Simulation summary

crystal, space group, case, theory, remark, result
MoCr₂(101̄0) surface, P6₃/mmc, 4.1 Å thick, r²SCAN, -, WF 4.45 eV
Sc3As2S, P-3m1, -, optPBE-vdW, doubtful: it includes the strain energy of another functional's geometry, enthalpy of formation -1.64 eV/atom
LaRhNiAl₂(100) surface, P4/nmm, 4.3 Å thick, HSEsol, -, density of electronic states g(E) within roughly 0.2 eV on either side of the Fermi level 0.432 states/eV per atom
Mg₂CdTe₃(010) surface, Cc, 13.7 Å thick, DFT-LDA, -, E_vac − E_CBM 3.97 eV
Nb₄W₂Mo₃, P3̄m1, -, GGA-PBEsol, -, frequency of the lowest Γ-point optical mode (negative values denote imaginary frequencies) 113.4 cm^-1
Ta₂AlC MAX phase, P6₃/mmc, "lithium substitutional on tantalum, 1-in-16 replacement", DFT-LDA, -, density of electronic states g(E) within roughly 0.4 eV on either side of the Fermi level 0.308 states/eV per atom
Ba₃O₂(110) surface, I4₁md, 10.9 Å thick, r²SCAN, -, mean nearest-neighbor separation 2.433 Å; extent of the slab's atomic coordinates along the surface normal 10.46 Å; shortest interatomic distance 2.294 Å
Ba₂Ag, P3̄m1, -, r²SCAN, -, a 4.829 Å; lattice parameter c 7.810 Å